We ran GGA-PBE on mercury peroxide (space group Pa-3) and found that its electronic DOS in a window of about ±0.4 eV centered on the Fermi energy is 0.284 states/eV per atom.